Relaxed structures from a DFT study of N on O's site near the interface of amorphous Al2O3 on amorphous In3GaZn2O8

They can include metastable forms and reference structures, such as a clean host or a free molecule. Learned potentials proposed many of the starting structures, and made any amorphous part.

A periodic cell (Al52Ga10In30NO157Zn20, charge +4, net moment 1 μB), relaxed in r2SCAN:
270
Lattice="11 0 0 0 11 0 0 0 26.1985" pbc="T T T"
O 0.294 10.046 0.237
O 7.548 9.468 0.28
In 8.249 3.462 0.461
Zn 3.548 0.366 0.743
In 2.59 3.785 0.65
O 5.582 7.18 0.663
Zn 6.87 0.203 0.807
Ga 5.775 5.292 1.045
O 9.259 5.108 1.092
In 3.501 7.476 1.094
In 9.403 9.104 1.1
O 6.009 3.176 1.18
O 1.343 7.72 1.163
O 3.897 5.24 1.431
In 0.104 6.029 1.377
Zn 0.086 2.46 1.621
O 3.287 9.698 1.737
O 9.232 2.226 1.812
O 3.328 2.049 1.918
Zn 1.353 9.692 1.939
O 1.094 4.001 2.282
O 9.498 7.464 2.41
O 5.879 0.108 2.498
O 0.888 0.819 2.592
O 8.911 10.489 2.684
In 5.367 2.127 2.826
O 6.566 5.63 2.795
Zn 8.504 5.713 2.754
O 4.026 7.304 3.177
Zn 4.198 5.223 3.399
Ga 2.372 1.558 3.46
In 4.39 9.538 3.513
Ga 10.393 0.123 3.554
Zn 9.001 2.695 3.643
O 0.277 9.435 3.613
O 0.634 6.519 3.677
O 7.242 1.971 3.948
O 9.584 4.489 4.133
Ga 10.247 7.744 4.107
O 4.754 3.553 4.249
In 7.362 10.733 4.215
O 3.596 0.427 4.302
In 0.747 4.466 4.334
Zn 2.403 7.171 4.279
O 6.203 8.995 4.306
In 6.445 6.947 4.528
O 10.166 1.47 4.784
O 1.83 2.612 4.903
O 2.691 5.336 4.851
O 8.574 7.127 5.007
O 3.063 8.777 5.236
Zn 1.284 9.479 5.272
In 6.5 2.811 5.674
O 6.905 4.918 5.706
O 8.875 10.21 5.738
O 10.915 8.099 5.888
Zn 4.399 0.524 6.036
In 3.361 3.852 6.026
O 6.412 0.532 6.053
In 8.98 5.038 6.072
O 5.278 7.004 6.29
Zn 1.32 1.586 6.52
O 0.202 4.733 6.641
In 9.476 0.95 6.727
O 4.675 2.39 6.66
O 1.018 10.689 6.703
O 8.398 2.901 6.82
In 8.898 8.428 6.861
Zn 0.439 6.62 7.031
In 4.01 8.362 7.12
Zn 5.884 5.482 7.249
O 9.37 6.451 7.604
O 2.255 2.927 7.665
O 4.307 10.447 7.704
O 1.887 7.767 7.821
O 4.203 4.782 8.045
O 7.165 8.83 8.026
Ga 0.936 9.416 8.04
O 10.976 1.729 8.07
In 6.481 10.847 8.065
O 8.431 0.637 8.599
In 0.45 3.732 8.572
O 10.237 9.016 8.626
In 4.091 2.637 8.674
In 7.811 2.83 8.845
O 6.861 4.817 8.883
O 5.96 1.764 9.039
Zn 8.527 5.793 9.184
O 4.326 8.141 9.274
Zn 1.145 0.92 9.535
O 9.531 4.094 9.611
O 1.769 10.06 9.55
Zn 2.393 7.445 9.701
In 4.925 5.35 9.933
In 6.579 8.309 9.935
In 3.839 10.271 9.916
O 2.959 1.443 10.229
Ga 10.195 8.155 10.287
O 6.004 10.314 10.275
O 1.472 3.988 10.434
O 8.543 7.283 10.407
In 9.071 0.272 10.544
O 0.647 7.085 10.632
O 4.612 3.448 10.689
O 10.822 1.402 10.872
Zn 5.942 1.876 11.036
O 7.946 2.066 10.962
O 3.27 6.284 11.031
O 6.085 6.588 11.079
Ga 2.892 3.037 11.293
O 9.78 9.552 11.437
In 9.147 3.632 11.623
In 1.476 5.551 11.923
O 3.718 9.58 11.967
Zn 7.873 6.732 12.226
In 4.549 7.51 12.228
O 5.334 1.23 12.706
Ga 10.984 1.464 12.664
O 6.278 8.569 12.707
Zn 5.585 10.355 12.733
O 8.041 4.873 12.781
O 2.684 3.964 12.858
O 10.538 3.208 13.078
O 9.717 0.346 13.305
Ga 9.863 9.364 13.388
O 8.76 7.826 13.527
In 2.431 9.308 13.55
O 0.425 5.666 13.742
O 3.35 7.397 13.843
O 0.525 8.512 13.77
N 1.479 1.288 13.883
Ga 5.995 1.961 14.247
O 5.745 3.809 14.178
Zn 3.901 4.257 14.292
Al 7.573 4.219 14.394
O 1.563 0.07 14.479
O 7.803 2.377 14.455
Al 10.882 4.174 14.565
O 1.334 2.296 14.688
In 7.164 8.534 14.663
O 6.386 10.481 14.686
Al 0.568 7.066 14.829
O 9.291 9.784 15.195
In 9.052 0.893 15.313
O 9.296 4.419 15.376
O 7.209 5.687 15.418
O 3.081 9.315 15.572
Al 3.605 7.551 15.733
O 4.028 5.691 15.764
O 5.264 1.522 15.949
O 1.894 6.807 15.932
O 5.578 7.641 15.911
O 10.229 7.144 15.974
O 0.769 4.265 16.147
O 3.07 3.428 16.243
Al 8.764 6.154 16.235
Al 6.088 10.996 16.338
Al 5.688 5.798 16.393
Al 1.962 10.4 16.369
O 10.384 2.099 16.532
Al 2.374 5.137 16.486
Al 1.321 2.542 16.57
Al 9.806 8.805 16.563
O 8.11 8.032 16.741
O 7.751 0.297 16.889
O 2.122 1.032 16.9
O 0.397 9.64 16.906
Al 4.535 2.783 16.991
Al 9.497 3.527 17.217
O 5.656 4.137 17.223
O 5.462 9.735 17.385
Al 6.475 8.155 17.52
O 8.771 5.154 17.716
O 7.896 2.833 17.8
O 3.752 7.655 17.78
O 6.458 6.335 18.02
Al 7.118 4.422 18.194
O 2.623 10.151 18.19
O 2.318 5.258 18.259
Al 7.806 1.188 18.401
Al 4.087 9.266 18.377
O 4.16 1.99 18.497
O 1.381 2.63 18.561
Al 2.519 1.077 18.729
Al 0.851 9.585 18.664
Al 2.616 6.874 18.892
O 10.181 3.483 18.989
O 1.263 7.951 19.142
O 10.087 9.09 19.125
O 6.372 0.56 19.192
Al 1.085 4.345 19.218
O 9.289 0.865 19.317
O 6.75 8.505 19.256
O 0.812 0.238 19.428
Al 10.83 1.843 19.419
O 0.002 5.723 19.447
Al 7.136 6.783 19.742
Al 9.353 5.019 19.849
O 7.409 4.707 19.921
Al 10.598 7.418 19.886
Al 5.005 1.523 20.028
O 8.865 6.804 19.979
O 4.468 9.311 20.147
Al 9.407 10.319 20.21
Al 6.309 9.959 20.325
O 3.25 0.864 20.436
O 3.382 6.702 20.472
O 1.857 4.244 20.875
O 5.871 6.373 20.92
O 5.852 2.805 21.004
O 0.439 1.925 21.131
O 7.921 10.198 21.055
Al 4.763 7.738 21.292
Al 0.947 0.2 21.39
O 5.483 0.336 21.406
Al 6.075 4.612 21.372
O 2.016 9.775 21.477
Al 3.731 10.44 21.501
O 9.772 4.617 21.553
Al 2.909 5.479 21.647
O 0.056 7.449 21.598
O 10.401 10.391 21.634
O 6.113 8.78 21.957
Al 1.326 3.054 22.093
O 4.315 4.569 22.241
Al 6.47 1.644 22.338
Al 1.622 8.14 22.366
Al 0.013 5.75 22.471
O 3.557 8.214 22.564
O 8.134 2.275 22.691
O 1.789 6.277 22.741
Al 7.504 9.564 22.663
O 7.133 4.833 22.854
O 2.718 2.413 23.028
Al 8.781 4.092 22.954
O 0.966 0.435 23.316
O 0.545 4.016 23.292
O 3.903 10.866 23.308
Al 10.425 10.022 23.362
Al 4.106 3.385 23.545
O 8.953 8.912 23.451
O 6.959 0.07 23.552
O 5.543 2.358 23.716
O 9.738 5.873 23.722
O 0.703 8.82 23.845
Al 2.575 0.836 23.857
O 4.96 6.415 24.134
Al 4.099 7.89 24.206
Al 8.539 1.536 24.276
Al 6.52 5.753 24.257
Al 9.213 7.383 24.4
Al 5.35 10.787 24.35
O 9.814 0.318 24.539
O 9.294 3.349 24.609
O 7.519 7.122 24.839
O 5.343 9.082 24.82
Al 0.033 3.82 24.951
O 3.994 3.378 25.329
O 2.773 8.038 25.343
Al 0.452 0.585 25.395
O 2.262 0.567 25.529
Al 5.669 2.568 25.614
O 6.593 4.606 25.613
Al 0.98 8.393 25.609
O 7.444 1.754 25.68
O 10.24 7.726 25.801
Al 6.523 8.214 25.827
O 5.151 0.742 25.85
O 0.395 2.308 25.867
O 0.997 4.924 25.946

A periodic cell (Al52Ga10In30NO157Zn20, charge +4, net moment 1 μB), relaxed in r2SCAN:
270
Lattice="11 0 0 0 11 0 0 0 26.1985" pbc="T T T"
O 0.319 10.05 0.235
O 7.555 9.449 0.299
In 8.258 3.431 0.48
In 2.587 3.764 0.661
O 5.578 7.153 0.663
Zn 6.879 0.19 0.816
Zn 3.575 0.355 0.776
O 9.27 5.091 1.066
Ga 5.777 5.265 1.051
In 3.505 7.46 1.103
In 9.418 9.112 1.125
O 6.021 3.168 1.197
O 1.357 7.716 1.175
O 3.899 5.223 1.433
In 0.115 6.021 1.393
Zn 0.101 2.417 1.63
O 3.307 9.681 1.747
O 9.245 2.199 1.823
O 3.35 2.038 1.932
Zn 1.372 9.708 1.939
O 1.103 3.961 2.286
O 9.507 7.443 2.402
O 5.893 0.091 2.5
O 0.91 0.788 2.612
Zn 8.52 5.686 2.741
O 8.933 10.484 2.7
In 5.381 2.108 2.84
O 6.584 5.619 2.785
O 4.053 7.291 3.178
Zn 4.214 5.214 3.398
Ga 2.397 1.535 3.467
In 4.414 9.524 3.515
Ga 10.414 0.098 3.595
O 0.291 9.409 3.603
Zn 9.034 2.668 3.657
O 0.653 6.491 3.65
O 7.265 1.951 3.938
O 9.602 4.476 4.11
Ga 10.267 7.717 4.091
O 4.787 3.554 4.244
In 7.389 10.724 4.225
O 3.645 0.422 4.307
In 0.769 4.442 4.331
Zn 2.42 7.152 4.267
O 6.227 8.989 4.314
In 6.467 6.936 4.513
O 10.203 1.462 4.807
O 2.708 5.32 4.839
O 1.856 2.593 4.895
O 8.592 7.117 4.987
O 3.08 8.763 5.221
Zn 1.297 9.447 5.263
In 6.552 2.799 5.667
O 6.943 4.902 5.689
O 8.938 10.208 5.718
O 10.944 8.066 5.859
Zn 4.468 0.502 6.038
In 3.398 3.828 5.998
O 6.485 0.526 6.075
In 9.012 5.029 6.051
O 5.292 6.98 6.264
Zn 1.368 1.543 6.51
O 4.732 2.374 6.636
O 0.227 4.722 6.596
O 1.03 10.662 6.689
In 9.526 0.92 6.765
O 8.452 2.879 6.793
In 8.934 8.424 6.826
Zn 0.461 6.606 7.029
In 4.026 8.345 7.094
Zn 5.915 5.469 7.225
O 2.304 2.879 7.617
O 9.399 6.456 7.567
O 4.367 10.428 7.695
O 1.897 7.748 7.812
O 7.177 8.838 7.945
O 4.22 4.761 7.989
Ga 0.959 9.402 8.036
O 0.032 1.691 8.106
In 6.56 10.863 8.095
In 0.494 3.713 8.508
In 4.146 2.623 8.636
O 10.258 9.004 8.592
O 8.515 0.645 8.681
In 7.861 2.838 8.808
O 6.876 4.822 8.859
O 6.019 1.761 9.031
Zn 8.521 5.835 9.133
O 4.315 8.093 9.223
O 9.566 4.136 9.487
O 1.807 10.028 9.545
Zn 1.226 0.907 9.56
Zn 2.358 7.433 9.709
In 6.558 8.278 9.815
In 4.864 5.388 9.872
In 3.874 10.246 9.88
O 3.064 1.42 10.188
O 1.633 4.042 10.247
Ga 10.181 8.193 10.272
O 6.006 10.256 10.289
O 8.528 7.322 10.375
O 4.663 3.475 10.648
O 0.601 7.073 10.615
In 9.264 0.453 10.678
O 8.009 2.175 10.95
O 0.095 1.425 11.017
Zn 6.005 1.96 11.015
O 6.036 6.627 10.981
O 3.224 6.278 11.056
Ga 2.933 3.048 11.198
O 9.832 9.606 11.428
In 9.037 3.891 11.503
In 1.371 5.448 11.845
O 3.77 9.559 11.948
Zn 7.806 6.916 12.219
In 4.543 7.46 12.224
O 5.459 1.198 12.648
O 10.717 3.694 12.592
O 7.773 4.998 12.6
Zn 5.698 10.305 12.63
Ga 0.062 1.832 12.812
O 2.643 3.868 12.8
O 6.291 8.461 12.753
O 9.773 0.556 13.211
Ga 9.886 9.495 13.348
N 2.295 0.742 13.36
O 8.798 7.951 13.518
In 2.459 9.277 13.503
O 3.203 1.231 13.85
O 0.635 5.774 13.769
O 0.548 8.655 13.849
O 3.409 7.453 13.899
O 5.688 3.825 14.123
Ga 6.006 1.985 14.21
Al 7.519 4.296 14.232
Zn 3.83 4.237 14.259
O 7.793 2.462 14.403
Al 10.982 4.202 14.393
O 0.615 2.414 14.486
O 6.389 10.474 14.641
In 7.157 8.521 14.693
O 9.313 4.566 14.871
Al 0.581 7.142 14.858
O 9.455 9.958 15.142
In 9.063 1.013 15.266
O 7.198 5.729 15.35
O 2.968 9.421 15.537
O 3.982 5.692 15.774
Al 3.586 7.574 15.762
O 5.252 1.534 15.896
O 10.137 7.181 15.914
O 5.535 7.649 15.938
Al 8.898 5.897 15.977
O 1.871 6.881 16.011
O 2.994 3.38 16.098
O 0.709 4.33 16.123
Al 6.088 0.006 16.288
Al 1.115 2.523 16.259
Al 5.679 5.813 16.351
Al 2.316 5.136 16.465
Al 9.738 8.859 16.481
Al 1.893 10.305 16.564
O 1.895 1.016 16.733
O 10.268 2.11 16.685
O 8.025 8.378 16.72
O 7.73 0.369 16.846
Al 4.481 2.792 16.916
O 0.33 9.575 17.035
O 5.62 4.147 17.178
O 5.417 9.777 17.364
Al 9.411 3.353 17.547
O 8.755 5.001 17.496
Al 6.456 8.202 17.519
O 3.721 7.723 17.794
O 7.773 2.78 17.978
O 6.51 6.338 17.981
Al 7.08 4.438 18.164
O 2.602 10.216 18.234
O 2.339 5.24 18.256
Al 7.759 1.101 18.438
O 4.105 1.977 18.426
Al 4.085 9.321 18.412
Al 2.45 1.133 18.729
O 1.315 2.603 18.664
Al 0.772 9.555 18.803
Al 2.624 6.868 18.89
O 6.318 0.49 19.212
O 10.066 3.421 19.2
O 1.264 7.921 19.192
Al 1.146 4.324 19.256
O 6.702 8.492 19.275
O 10.093 9.054 19.322
O 9.255 0.814 19.365
O 0.78 0.218 19.517
Al 10.809 1.807 19.531
O 10.993 5.653 19.479
Al 7.135 6.767 19.723
O 7.417 4.73 19.899
Al 10.601 7.366 19.939
Al 4.975 1.517 19.999
Al 9.351 4.983 19.997
O 8.868 6.76 19.978
O 4.438 9.319 20.178
Al 9.385 10.306 20.313
O 3.253 0.878 20.416
Al 6.28 9.941 20.369
O 3.385 6.683 20.474
O 1.883 4.231 20.915
O 5.869 6.366 20.913
O 5.843 2.803 20.975
O 7.884 10.18 21.111
O 0.422 1.907 21.236
Al 4.75 7.726 21.3
O 5.459 0.344 21.432
Al 6.066 4.609 21.37
Al 0.908 0.192 21.51
O 1.998 9.788 21.526
Al 3.713 10.468 21.518
O 9.766 4.616 21.669
Al 2.921 5.481 21.677
O 0.056 7.397 21.651
O 10.358 10.409 21.749
O 6.083 8.767 21.983
Al 1.35 3.049 22.139
Al 6.444 1.643 22.329
O 4.328 4.562 22.251
Al 1.621 8.125 22.407
Al 0.038 5.727 22.574
O 3.544 8.195 22.575
O 8.114 2.243 22.698
Al 7.474 9.53 22.71
O 1.815 6.268 22.788
O 7.129 4.818 22.856
O 2.747 2.395 23.042
Al 8.743 4.023 22.999
O 0.59 4.015 23.341
O 3.901 10.849 23.337
O 0.982 0.435 23.415
Al 10.373 9.961 23.446
O 8.917 8.858 23.495
O 6.966 0.054 23.587
Al 4.117 3.386 23.562
O 5.55 2.357 23.72
O 9.795 5.845 23.846
Al 2.607 0.845 23.916
O 0.69 8.797 23.873
O 4.956 6.401 24.128
Al 4.103 7.879 24.215
Al 8.502 1.473 24.283
Al 6.51 5.729 24.269
Al 5.352 10.772 24.374
Al 9.209 7.345 24.47
O 9.791 0.284 24.578
O 9.285 3.309 24.617
O 5.36 9.062 24.826
O 7.513 7.081 24.876
Al 0.011 3.838 24.981
O 3.998 3.368 25.341
Al 0.469 0.591 25.383
O 2.782 8.043 25.351
O 2.284 0.604 25.585
Al 5.678 2.571 25.627
O 6.578 4.562 25.604
Al 0.99 8.392 25.639
O 7.439 1.735 25.7
O 10.241 7.741 25.842
O 5.155 0.737 25.859
O 0.386 2.31 25.872
Al 6.529 8.194 25.852
O 1.005 4.926 25.968

A periodic cell (Al52Ga10In30NO157Zn20, charge +3, net moment 2 μB), relaxed in r2SCAN:
270
Lattice="11 0 0 0 11 0 0 0 26.1985" pbc="T T T"
O 0.327 10.057 0.234
O 7.558 9.456 0.294
In 8.256 3.439 0.484
In 2.582 3.754 0.666
O 5.578 7.157 0.667
Zn 6.893 0.199 0.822
Zn 3.586 0.348 0.778
O 9.27 5.096 1.073
Ga 5.773 5.266 1.059
In 3.5 7.456 1.102
In 9.418 9.114 1.13
O 6.015 3.165 1.199
O 1.353 7.718 1.174
O 3.894 5.22 1.427
In 0.118 6.016 1.413
Zn 0.093 2.41 1.642
O 3.305 9.677 1.746
O 9.236 2.2 1.821
O 3.342 2.033 1.926
Zn 1.37 9.713 1.946
O 1.098 3.953 2.295
O 9.498 7.443 2.4
O 5.891 0.089 2.492
O 0.901 0.777 2.617
O 8.923 10.489 2.694
In 5.37 2.104 2.845
O 6.58 5.613 2.785
Zn 8.516 5.684 2.755
O 4.034 7.277 3.171
Zn 4.192 5.209 3.399
Ga 2.39 1.532 3.466
In 4.404 9.511 3.521
Ga 10.402 0.085 3.608
O 0.636 6.476 3.639
O 0.278 9.398 3.598
Zn 9.016 2.66 3.659
O 7.247 1.951 3.943
O 9.584 4.466 4.116
Ga 10.25 7.702 4.095
O 4.768 3.554 4.24
In 7.373 10.714 4.228
O 3.655 0.426 4.289
Zn 2.401 7.142 4.266
O 6.223 8.968 4.298
In 0.749 4.427 4.35
In 6.456 6.913 4.532
O 10.184 1.457 4.805
O 2.686 5.314 4.838
O 1.846 2.584 4.887
O 8.577 7.1 4.98
O 3.071 8.753 5.204
Zn 1.281 9.422 5.263
In 6.527 2.791 5.679
O 6.924 4.897 5.707
O 8.937 10.193 5.701
O 10.93 8.04 5.852
Zn 4.443 0.497 6.04
In 3.382 3.837 6.01
O 6.468 0.514 6.066
In 8.998 4.998 6.072
O 5.248 6.946 6.255
Zn 1.351 1.537 6.508
O 4.703 2.368 6.634
O 0.199 4.702 6.609
O 1.067 10.641 6.683
In 9.493 0.912 6.765
O 8.424 2.868 6.793
In 8.914 8.41 6.828
Zn 0.431 6.585 7.053
In 4.004 8.331 7.092
Zn 5.894 5.462 7.257
O 2.274 2.901 7.592
O 9.366 6.441 7.571
O 4.344 10.409 7.67
O 1.883 7.731 7.796
O 7.142 8.812 7.92
O 4.205 4.75 8.019
Ga 0.947 9.387 8.029
O 0.021 1.663 8.054
In 6.532 10.847 8.095
In 4.097 2.612 8.645
In 0.488 3.663 8.556
O 10.24 8.978 8.564
O 8.483 0.626 8.671
In 7.835 2.823 8.816
O 6.856 4.801 8.876
O 5.991 1.756 9.005
Zn 8.505 5.814 9.153
O 4.292 8.106 9.213
O 9.552 4.12 9.482
Zn 1.161 0.854 9.598
O 1.762 9.975 9.567
Zn 2.343 7.437 9.71
In 6.52 8.253 9.802
In 4.831 5.308 9.938
In 3.85 10.244 9.87
O 3.056 1.348 10.066
O 1.669 3.918 10.292
Ga 10.176 8.165 10.25
O 6.011 10.248 10.254
O 8.503 7.326 10.359
O 0.569 6.998 10.556
In 9.193 0.422 10.695
O 4.611 3.391 10.688
O 10.924 1.544 10.881
O 7.959 2.164 10.946
Zn 5.977 1.915 10.999
O 3.207 6.278 11.047
O 6.012 6.6 10.977
Ga 2.915 2.873 11.326
O 9.866 9.587 11.398
In 9.076 3.817 11.51
In 1.381 5.394 11.827
O 3.795 9.512 11.909
Zn 7.824 6.915 12.212
In 4.53 7.455 12.222
N 2.102 1.173 12.617
O 5.432 1.186 12.647
O 10.783 3.703 12.567
O 7.828 4.992 12.581
Zn 5.668 10.293 12.636
Ga 0.151 1.809 12.747
O 6.307 8.444 12.733
O 2.695 3.936 12.828
O 9.809 0.554 13.141
Ga 9.938 9.512 13.326
O 8.831 7.975 13.502
In 2.549 9.393 13.548
O 2.609 0.654 13.623
O 0.64 5.791 13.756
O 0.619 8.707 13.837
O 3.441 7.518 13.923
O 5.718 3.845 14.124
Ga 6.003 1.997 14.179
Al 7.542 4.306 14.216
Zn 3.861 4.267 14.275
O 7.807 2.464 14.369
Al 10.99 4.21 14.379
O 0.482 2.413 14.517
O 6.379 10.454 14.628
In 7.176 8.523 14.669
Al 0.627 7.174 14.824
O 9.325 4.572 14.87
O 9.501 10.004 15.119
In 9.145 1.07 15.224
O 7.225 5.755 15.336
O 3.001 9.431 15.6
O 4.005 5.718 15.786
Al 3.603 7.598 15.773
O 5.267 1.549 15.877
O 10.168 7.211 15.881
O 5.563 7.671 15.948
Al 8.931 5.92 15.959
O 1.889 6.894 16.01
O 3.011 3.403 16.096
O 0.725 4.346 16.123
Al 1.119 2.535 16.216
Al 6.115 0.024 16.262
Al 5.706 5.838 16.343
Al 9.768 8.891 16.445
Al 2.328 5.152 16.465
Al 1.912 10.349 16.571
O 10.292 2.11 16.748
O 8.057 8.413 16.707
O 7.757 0.409 16.808
O 1.906 1.059 16.782
Al 4.503 2.811 16.896
O 0.347 9.609 17.038
O 5.646 4.168 17.169
O 5.449 9.808 17.369
O 8.782 5.031 17.489
Al 6.489 8.232 17.509
Al 9.437 3.383 17.554
O 3.745 7.742 17.806
O 7.797 2.81 17.98
O 6.541 6.361 17.98
Al 7.104 4.465 18.156
O 2.615 10.244 18.248
O 2.352 5.262 18.262
Al 7.788 1.123 18.408
O 4.135 2.005 18.418
Al 4.103 9.348 18.398
Al 2.47 1.17 18.723
O 1.341 2.628 18.729
Al 0.788 9.58 18.803
Al 2.639 6.891 18.89
O 6.353 0.517 19.208
O 10.08 3.45 19.213
O 1.281 7.945 19.198
Al 1.163 4.349 19.268
O 6.726 8.514 19.271
O 10.112 9.075 19.334
O 9.268 0.838 19.367
O 0.786 0.234 19.539
Al 10.826 1.832 19.534
O 0.009 5.679 19.489
Al 7.152 6.789 19.719
O 7.433 4.755 19.898
Al 10.617 7.391 19.944
Al 5.003 1.543 19.983
Al 9.367 5.007 20.004
O 8.884 6.782 19.993
O 4.457 9.344 20.173
Al 9.402 10.333 20.312
O 3.28 0.909 20.409
Al 6.301 9.966 20.357
O 3.394 6.704 20.481
O 1.886 4.263 20.936
O 5.882 6.39 20.91
O 5.858 2.828 20.974
O 7.901 10.196 21.111
O 0.42 1.924 21.255
Al 4.761 7.752 21.292
O 5.481 0.368 21.425
Al 6.082 4.633 21.365
Al 0.914 0.21 21.511
O 2.019 9.816 21.539
Al 3.732 10.503 21.504
O 9.78 4.633 21.677
Al 2.933 5.507 21.69
O 0.075 7.416 21.657
O 10.367 10.422 21.758
O 6.093 8.788 21.984
Al 1.355 3.068 22.144
Al 6.455 1.668 22.324
O 4.34 4.581 22.255
Al 1.636 8.146 22.413
Al 0.051 5.744 22.581
O 3.556 8.201 22.578
O 8.124 2.261 22.702
Al 7.486 9.547 22.705
O 1.826 6.287 22.806
O 7.139 4.835 22.86
O 2.754 2.407 23.041
Al 8.757 4.043 23.007
O 3.918 10.869 23.329
O 0.989 0.448 23.427
O 0.599 4.03 23.354
O 8.923 8.869 23.496
Al 10.38 9.972 23.451
O 6.979 0.067 23.59
Al 4.125 3.399 23.561
O 5.56 2.372 23.719
O 9.798 5.861 23.846
Al 2.619 0.856 23.915
O 0.699 8.812 23.878
O 4.958 6.405 24.143
Al 4.107 7.885 24.218
Al 8.503 1.479 24.284
Al 6.513 5.736 24.276
Al 5.364 10.779 24.372
Al 9.209 7.358 24.471
O 9.797 0.295 24.582
O 9.292 3.322 24.625
O 5.363 9.07 24.828
O 7.515 7.089 24.88
Al 0.018 3.842 24.992
O 3.999 3.372 25.34
Al 0.482 0.597 25.381
O 2.784 8.05 25.352
O 2.298 0.61 25.584
Al 5.678 2.574 25.629
O 6.58 4.568 25.61
Al 0.991 8.399 25.643
O 7.443 1.743 25.7
O 10.24 7.757 25.84
O 5.161 0.742 25.856
O 0.398 2.315 25.881
Al 6.528 8.201 25.857
O 1.007 4.932 25.98
